[HSE06] tetragonal Ga2ZnRu3 in P4/mmm (remark: without LO-TO splitting): top zone-centre optical mode = 233 1/cm
[HSE06] tetragonal Au2MgSiTe4 in I-42m (remark: without LO-TO splitting): top zone-centre optical mode = 351 1/cm
[rVV10] monoclinic ZrSe2Br2 in C2/m, ε_biax = -1.2% in the (001) plane (remark: without LO-TO splitting): top zone-centre optical mode = 297 1/cm
[PET-MAD-S 1.6 (machine-learned potential)] tetragonal CuFr5O2Te in P4/mmm (remark: without LO-TO splitting): top zone-centre optical mode = 638 1/cm
[PBEsol] Nb4AuZnC2 in P-6m2 (remark: without LO-TO splitting): top zone-centre optical mode = 665 1/cm
[rVV10] rhombohedral Sc2Pb2STe4 in R3m (remark: without LO-TO splitting): top zone-centre optical mode = 227 1/cm
[PBEsol] La4Lu in R-3m, at 2 GPa (remark: without LO-TO splitting): top zone-centre optical mode = 96 1/cm
[r2SCAN] tetragonal CuLi2 in I4/mmm (remark: without LO-TO splitting): top zone-centre optical mode = 352 1/cm